Crystal, Symmetry, Case, measured, Theory, Remark, Result
Al2O6PbZr (11-20) surface, "P-3m1, trigonal", film thickness 5.2 Å, -, DFT (PBEsol), -, surface energy 0.70 J/m2
TaV3Te8, P-6m2, "Sb substituting for Te (site 4 of 4), 1 in 24", -, r2SCAN+D3(BJ), -, energy of substitution 0.84 eV
B1 cerium mononitride, -, "P-for-N substitution (P_N), 6.25% P-doped", -, DFT (PBEsol), -, electronic DOS in a window of about ±0.4 eV centered on the Fermi energy 1.657 states/eV per atom
AlAs3BGa (010) surface, "Cm, monoclinic", film thickness 5.6 Å, -, r2SCAN meta-GGA, -, computed band gap 0.44 eV
CoGaGe (110) surface, "F-43m, cubic", film thickness 5.9 Å, -, DFT (PBEsol), -, work function φ 4.76 eV
Ga5In3S3Se5, "P3m1, trigonal", "As-for-Se substitution (As_Se) (site 5 of 5), 1 of 15 replaced", -, DFT-LDA, -, computed HOMO-LUMO gap 0.000 eV
HfTa3Sb4, R3, -, -, r2SCAN meta-GGA, -, electronic DOS in a window of about ±0.4 eV centered on the Fermi energy 0.577 states/eV per atom; isotropic shear modulus μ (Hill approximation) 65.91 GPa; aggregate Young's modulus Y (VRH) 171.7 GPa; mixing energy relative to HfSb and TaSb in the P213 structure 2.908 meV/atom; Voigt-Reuss-Hill Poisson ratio ν_VRH 0.302; polycrystalline longitudinal sound velocity 4.345 km/s
AlCu14Sn, "Amm2, orthorhombic", "neutral vacant Cu site (Va_Cu) (site 7 of 7), vs. pure elements, 48 atoms/cell", -, r2SCAN meta-GGA, -, defect formation energy 0.87 eV
V8CrW3, C2/m, -, -, SevenNet-l3i5 (machine-learned potential), -, E_form -0.08 eV atom⁻¹
wurtzite CdSe, P63mc, "Sb substituting for Cd, 1 in 18", -, HSE06 hybrid DFT, doubtful, energy of substitution 3.16 eV
NbPd2 (100) surface, "I4/mmm, tetragonal", film thickness 5.0 Å, -, r2SCAN meta-GGA, -, computed band gap 0.00 eV
Ag15In4Sb, "P4/mmm, tetragonal", "neutral vacant In site (Va_In) (site 2 of 2), vs. pure elements, 40 atoms/cell", -, WC, doubtful: it includes the strain energy of another functional's geometry, defect formation energy 1.47 eV
Ba3O6V, "Cmc21, orthorhombic", -, -, MACE-MPA-0 (machine-learned potential), doubtful: the cell is unstable against strain in DFT, isotropic shear modulus μ (Hill approximation) 16.07 GPa; aggregate Young's modulus Y (VRH) 43.58 GPa; Voigt-Reuss-Hill Poisson ratio ν_VRH 0.356
Ag2BaGa2Mg2 (10-11) surface, "R-3m, rhombohedral", film thickness 11.6 Å, -, DFT (PBEsol), -, work function φ 3.52 eV
Ag2Ge2LaSr (11-20) surface, "P-3m1, trigonal", film thickness 4.5 Å, -, r2SCAN meta-GGA, -, work function φ 3.19 eV
OSc2Zr (10-10) surface, "P63/mmc, hexagonal", film thickness 5.4 Å, -, DFT (PBEsol), -, surface energy 1.63 J/m2
Al4CuNiRu2 (100) surface, "I4mm, tetragonal", film thickness 10.0 Å, -, r2SCAN+rVV10, -, computed band gap 0.00 eV
Fe2MnPt8, "C2/m, monoclinic", -, -, vdW-DF2, -, magnetic moment 1.06 μ_B/atom
Cu2HgSe2SiTe2, "C2, monoclinic", "I-for-Se substitution (I_Se), 1 of 8 replaced", -, r2SCAN meta-GGA, doubtful, energy of substitution 1.12 eV
As5Ga5InP, "Cm, monoclinic", -, -, PET-OMat-S (machine-learned potential), -, "isotropic shear modulus μ (Hill approximation) 35.78 GPa; aggregate Young's modulus Y (VRH) 89.13 GPa; highest phonon frequency at q = 0 for the cell used in the calculation 324.9 1/cm; Voigt-Reuss-Hill Poisson ratio ν_VRH 0.245; hardness (Vickers, empirical estimate) 5.403 GPa; polycrystalline longitudinal sound velocity 4.624 km/s"
BaLiNb2O6, "P4/mmm, tetragonal", -, -, r2SCAN meta-GGA, -, computed band gap 0.00 eV
SnGeSi4N8, I-4, "neutral Sn vacancy, 56-atom cell", -, WC, -, total magnetic moment per cell 4 μ_B; largest on-site spin moment 0.664 μ_B
Ag9In2Sr3, "C2/m, monoclinic", "Ca-for-Sr substitution (Ca_Sr) (18-fold site), 1 of 6 replaced", -, r2SCAN meta-GGA, -, electronic DOS in a window of about ±0.4 eV centered on the Fermi energy 0.401 states/eV per atom
In2O6SnZn, "R3, rhombohedral", "neutral In self-interstitial (In_i), vs. pure elements, 40 atoms/cell", -, mBEEF, doubtful: it includes the strain energy of another functional's geometry, defect formation energy 5.70 eV
As4Ca5P4 (010) surface, "C2/m, monoclinic", film thickness 18.1 Å, -, DFT (PBEsol), -, conduction band minimum below the vacuum level 2.70 eV
C7Ta4Zr3, "P1, triclinic", "neutral vacant C site (Va_C) (site 3 of 7), vs. pure elements, 42 atoms/cell", -, DFT-LDA, doubtful: it includes the strain energy of another functional's geometry, defect formation energy 0.64 eV
rock-salt ScS, Fm-3m, "F substituting for S, 1 in 16", -, DFT (PBEsol), -, electronic DOS in a window of about ±0.4 eV centered on the Fermi energy 0.540 states/eV per atom
AgPt5 (100) surface, "Cmmm, orthorhombic", film thickness 7.9 Å, -, DFT (PBEsol), -, work function φ 5.48 eV
SrZn2AlSi, I4mm, "neutral Si vacancy, 25-atom cell, from the pure elements", -, HSE06 hybrid DFT, doubtful: it includes the strain energy of another functional's geometry, defect formation energy 1.83 eV
Sc5AlN6, Cmmm, -, -, r2SCAN meta-GGA, -, harmonic average of the effective mass of holes over crystal directions 0.345 m_0
C4Nb4Ti, "I4/m, tetragonal", -, -, r2SCAN meta-GGA, -, cell length a 7.019 Å; cell length c 4.483 Å; ρ 7.029 g/cm^3; mean nearest-neighbour (NN) spacing 2.094 Å; mean Nb–neighbor distance (5 nearest neighbors) 2.215 Å
stannite CZGS, -, -, "band gap = 2.25 eV (stannite, 300 K, direct)", r2SCAN meta-GGA, -, computed widest band gap in the vicinity of the Fermi level 0.775 eV; computed HOMO-LUMO gap 0.775 eV